Computed values

With HSE06, we obtain for Ruddlesden-Popper dibarium stannate a complexity factor of the electrons in HSE06 of 1, an electron mass in HSE06, in the lightest direction of 0.38 mₑ, an electron mass in HSE06, in the heaviest direction of 0.40 mₑ, a least vertical distance from the electrons' band to the next, near its edge, in HSE06 of 1.28 eV, an assured complexity factor of the electrons in HSE06 of 1 and an assured density-of-states mass of the electrons in HSE06 of 0.38 mₑ.
Calculations on orthorhombic scandium digermanide (010) deposited on tetragonal Sr₃Ti₂O₇ (001) with r2SCAN+rVV10 yield a shortest distance across of 2.02 Å and an interface dipole of 1.58 eV.
With PET-MAD, by classical dynamics, we obtain for Ti₄AlC₃ [P6₃/mmc, hexagonal] (temperature: 1600) a mean linear thermal expansion from 300 K to 1600 K in dynamics under a universal potential of 8.5 10⁻⁶/K.
Calculations on the cubic magnesium oxide (100)/rhombohedral cesium oxide (101̄4) heterojunction, coincidence cell 3 with r2SCAN+rVV10 with HSE06 band edges yield a valence offset (film less substrate) of -1.10 eV and a conduction offset (film less substrate) of 3.32 eV.
With r2SCAN+rVV10, we obtain for hexagonal vanadium diboride (101̄1) deposited on hexagonal titanium aluminum carbide 312 (0001) a work of separation of 4.64 J/m², a shortest distance across of 2.18 Å and a contact potential of -0.0877 eV.
Calculations on the tetragonal barium molybdate (112)/cubic silicon (100) heterojunction, coincidence cell 3 with r2SCAN+rVV10 with HSE06 band edges yield a valence offset (film less substrate) of -4.64 eV and a conduction offset (film less substrate) of -0.232 eV.
Calculations on hexagonal palladium silicide (101̄0) deposited on cubic zinc selenide (110) with r2SCAN+rVV10 yield a shortest distance across of 2.38 Å and an interface dipole of -0.0868 eV.
With r2SCAN+rVV10 with HSE06 band edges, we obtain for a cubic niobium (100) contact to orthorhombic Gd₃NbO₇ (010) (remark: this method failed a lab check: a barrier's change between two metals on one substrate; 4f levels left out) an electron barrier of 0.889 eV and a hole barrier of 3.37 eV.
Calculations on cubic cesium bromide (100) deposited on hexagonal InGaO₃ (112̄0) with r2SCAN+rVV10 yield a work of separation of 0.454 J/m², a shortest distance across of 2.48 Å and an interface dipole of 0.180 eV.
With r2SCAN+rVV10, we obtain for hexagonal niobium diselenide (0001) deposited on hexagonal cadmium sulfide (112̄0), coincidence cell 2 a shortest distance across of 3.23 Å and an interface dipole of -0.00902 eV.
Calculations on Pm-3m SrMg(100) on Fm-3m TiN(100) with r2SCAN+rVV10 yield a work of separation of 1.52 J/m², a shortest distance across of 2.10 Å and a contact potential of 0.691 eV.
With r2SCAN+rVV10 with HSE06 band edges, we obtain for the hexagonal lithium niobite (0001)/cubic magnesium oxide (100) heterojunction a valence offset (film less substrate) of 3.87 eV and a conduction offset (film less substrate) of -0.465 eV.
With r2SCAN+rVV10, we obtain for cubic boron arsenide (110) deposited on tetragonal zirconia (001) a work of separation of 1.28 J/m², a shortest distance across of 1.44 Å and an interface dipole of 1.04 eV.
Calculations on Pnma MoO3(100) on F-43m GaP(100), fit 2 with r2SCAN+rVV10 yield a shortest distance across of 1.61 Å and an interface dipole of 1.13 eV.
Calculations on P3121 Se(10-10) on F-43m GaAs(110) with r2SCAN+rVV10 with HSE06 band edges yield a valence offset (film less substrate) of -0.233 eV and a conduction offset (film less substrate) of 0.0366 eV.
Calculations on BT4 [Pmmn, orthorhombic] with G0W0 with spin-orbit coupling yield a calculated band gap of 4.68 eV. Experimentally, it has a band gap of 3.7 eV.